First-principles data

formula & symmetry & functional & result & measured \\
\hline
KFeSi3O8 & P-1 & r2SCAN+U & theoretical direct band gap 3.70 eV & - \\
cubic In2SrO4 & Fd-3m & HSE06 & theoretical direct band gap 3.31 eV & In2SrO4 (tunnel structure, Pnma): band gap = 3.6 eV \\
orthorhombic PbSiC2 & Pna2_1 & HSE06 & theoretical direct band gap 2.40 eV & - \\
PbTi3O7 & P21/m & HSE06 & theoretical direct band gap 3.79 eV; theoretical band gap in the presence of spin-orbit coupling 3.42 eV; ρ_calc 5.77 g/cm3; E_compound − E_competing phases -3 meV/atom & density = 5790 kg/m³, or 5.79 g/cm³ (monoclinic) \\